DFT results

MnPd4PtAs (P4/mmm) was studied in DFT (r2SCAN), where its states at the Fermi level equals 0.26 per eV per atom.

Within DFT (r2SCAN), Ag7ScF12 (R-3, no. 148) is found to have a states at the Fermi level of 0.25 per eV per atom.

Within DFT (r2SCAN), Cu5In2S7 (C2, no. 5) is found to have a states at the Fermi level of 0.58 per eV per atom.

Pd12InSn3 (P4/mmm, no. 123) was studied in DFT (r2SCAN), where its states at the Fermi level equals 0.50 per eV per atom.

Within DFT (r2SCAN), Cu2FeSnS4 (P-42m, no. 111) is found to have a states at the Fermi level of 0.013 per eV per atom.

Within r²SCAN+rVV10, LiPu2Cl8 (C2/m, no. 12) is found to have a states at the Fermi level of 0.51 per eV per atom.

InSb3 (Amm2, no. 38) was studied in r²SCAN+rVV10, where its states at the Fermi level equals 0.27 per eV per atom.

Within DFT (r2SCAN), Y4PdAu3 (Pmm2, no. 25) is found to have a states at the Fermi level of 0.64 per eV per atom.

Within DFT (r2SCAN), ScV4Mn5 (P4/mmm, no. 123) is found to have a states at the Fermi level of 0.77 per eV per atom.

V2RuB2 (P4/mbm, no. 127) was studied in DFT (r2SCAN), where its states at the Fermi level equals 0.70 per eV per atom.

Within DFT (r2SCAN), LaPdZn3 (P63/mmc, no. 194) is found to have a states at the Fermi level of 0.50 per eV per atom.

Within DFT (r2SCAN), Ba2Ir3PdSb4 (P-4m2, no. 115) is found to have a states at the Fermi level of 0.55 per eV per atom.

Within DFT (r2SCAN), Zr4Ti2C3Sb3 (C2/c, no. 15) is found to have a states at the Fermi level of 0.53 per eV per atom.

Within r²SCAN+rVV10, LaMg2Bi2 (P-3m1, no. 164) is found to have a states at the Fermi level of 0.50 per eV per atom.

Lu5Sn3O (P63/mcm, no. 193) was studied in DFT (r2SCAN), where its states at the Fermi level equals 0.31 per eV per atom.

Within DFT (r2SCAN), Nb4GeC2As (P-6m2, no. 187) is found to have a states at the Fermi level of 0.34 per eV per atom.